| crystal | space group | method | bulk modulus [GPa] |
|---|---|---|---|
| CoZr6N4 | Cmcm, #63 | r²SCAN | 200 |
| Ba4OSe2S | Imma, #74 | r²SCAN+rVV10 | 46 |
| Ti2NbGa3 | Cmmm | r²SCAN | 139 |
| Ag2CuF6 | P21/c | r²SCAN | 65 |
| Y7Zn | P4/mmm, #123 | r²SCAN | 43 |
| C5H6O4S3 | C2/c, #15 | r²SCAN+rVV10 | 18 |
| LiBa5Nb4O15 | R-3m, #166 | r²SCAN | 132 |
| Y3Mg2In4 | C2/m, #12 | r²SCAN | 60 |
| CoIr3 | P-6m2, #187 | r²SCAN | 327 |
| Ta2FeNi9 | P4/mmm, #123 | r²SCAN | 229 |
| Ca2Pd4P3 | I-4m2, #119 | r²SCAN | 114 |
| TlV5S8 | Cm, #8 | r²SCAN | 66 |
| Cu3RhF9 | Cc, #9 | r²SCAN | 40 |
| C6H4CdN4S2 | P2_1/m, #11 | r²SCAN+rVV10 | 12 |
| ZrTiCu2Si4 | P4mm, #99 | r²SCAN | 139 |
| Au8In2Al | Immm | r²SCAN | 81 |
| GaAl2As3 | Cc, #9 | r²SCAN | 75 |
| BaMgCoF6 | C2/c, #15 | r²SCAN+U | 66 |
| YNiPt2 | P4/mmm, #123 | r²SCAN | 166 |
| C3H10N9NaO5 | Pc, #7 | r²SCAN+rVV10 | 27 |
| MgZnGe | Pnma | r²SCAN | 72 |
| Bi2SnSe4 | R-3m, #166 | r²SCAN+rVV10 | 37 |
| Ba4SiAs4 | P-43n, #218 | r²SCAN+rVV10 | 42 |
| HfZr2InC | P4/mmm | r²SCAN | 144 |
| Pt3AgZn2 | P4/mmm, #123 | r²SCAN | 185 |
| LiAlS3O6Cl4 | Pnma | r²SCAN+rVV10 | 13 |
| Ba4Te3S | Pmmm | r²SCAN+rVV10 | 35 |
| Hf3PdCu2Al3 | P-62m, #189 | r²SCAN | 147 |
| Ag2MgF4 | Cmmm, #65 | r²SCAN | 58 |
| Y2CoPdC | P4/mmm, #123 | r²SCAN | 116 |
| SrAu2Sn2 | P21/m | r²SCAN | 69 |
| Ag2CdSiSe2S2 | C2, #5 | r²SCAN | 56 |